First-principles data

Compound & Symmetry & Theory & Result \\
\hline
CrRu$_{5}$ & #8 & GGA-PBEsol & density of states within about 0.4 eV of the Fermi level 0.895 states/eV per atom \\
Na$_{3}$CrH$_{6}$ & #148 & r²SCAN & largest spin moment on one atom 2.290 μB \\